DFT results

When NiAs-type chromium antimonide (+2% [11-20] uniaxial strain) is calculated with LDA, the net magnetic moment μ is 1.4 μB/atom.